Calculated properties

DFT-PBEsol run on defect chalcopyrite Ga2CdTe4 (I-4), +1% equibiaxial strain in (100) finished: electron band mass = 0.11 mₑ
DFT-PBEsol run on VTe2, atomically thin sheet, fixed CrTe2 cell finished: work function Φ = 4.69 eV
DFT-PBEsol run on 6H-ZnS, +1.6% equibiaxial strain in (0001) finished: strain-induced change in total energy = 4.415 meV per atom, half-trace of the in-plane stress tensor (compression negative) = 2.418 GPa
DFT-PBE run on rhombohedral NiAl (R-3m) finished: softest optical mode frequency at q = 0 (negative if unstable) = 191.6 cm-1
DFT (LDA) run on tetragonal Ni6FeMn (P4/mmm), uniaxial strain ∥ [001]: +3%, transverse dimensions constant finished: density of states within about 0.2 eV of the Fermi energy = 0.902 states/eV per atom, spin polarisation near the Fermi level = -17.51 %, highest spin moment of any atom = 3.029 Bohr magnetons, strain-induced change in total energy = 8.900 meV per atom, σ_uniaxial (tensile > 0) = 9.134 GPa
PBE+D3(BJ) run on FeZnAsCl (Cm), +1.2% biaxial strain in the (001) plane finished: volume = 22.4 Å³ per atom
GFN1-xTB (tight binding) run on monoclinic AlGa3O6 (Cm), +3% axial strain in the [001] direction finished: volume = 11.3 Å³ per atom
SCAN run on Hf2TiCrN4 (P2/m) (remark: doubtful: it includes the strain energy of another functional's geometry) finished: heat of formation = -1.59 eV per atom
DFT-PBE run on tetragonal Zn2SeTe (P-4m2) finished: softest optical mode frequency at q = 0 (negative if unstable) = 53.62 cm-1
LDA (VWN) run on trigonal AlAg2Co (P3m1) finished: calculated VBM–CBM gap = 0.00 eV
DFT-PBE run on orthorhombic SnCuAg2 (Pmm2), +1% equibiaxial strain in (010) finished: maximum distance from Ag to its first-shell neighbors = 3.047 Å, strain along the (010) plane normal = -1.071 %
DFT-PBEsol run on orthorhombic NiPtFeMn (Pmmm) (remark: not the ground state) finished: density of states within about 0.2 eV of the Fermi energy = 1.160 states/eV per atom, spin polarisation near the Fermi level = 25.78 %, highest spin moment of any atom = 2.659 Bohr magnetons
vdW-DF-cx run on cubic Ag2O finished: softest optical mode frequency at q = 0 (negative if unstable) = 38.82 cm-1
DFT-r2SCAN run on tetragonal PbBa2GeO6 (P4/mmm), fixed Ba2PbSnO6 cell finished: mean nearest-neighbour (NN) spacing = 2.202 Å, avg. NN distance at the Ge site (6 neighbors) = 2.001 Å
DFT-r2SCAN run on rhombohedral BiTlS2 (R-3m), pressure: 2 GPa finished: calculated minimum direct energy gap = 0.571 eV [lab value: BiTlS2 (R-3m) at ambient pressure: band gap 0.4 eV]
DFT-PBEsol run on rhombohedral NbTaLi2O6 (R-3), +1% equibiaxial strain in (0001) finished: lattice constant a = 5.218 Å, c-axis lattice parameter = 13.63 Å, D_calc = 5.949 g cm⁻³, mean nearest-neighbour (NN) spacing = 1.991 Å, shortest Li–neighbor distance in the first coordination shell = 2.020 Å, maximum distance from Li to its first-shell neighbors = 2.020 Å